Calculated properties

CsKPbF6 in P3m1, #156 by HSE06 hybrid DFT => E_form -2.5 eV/atom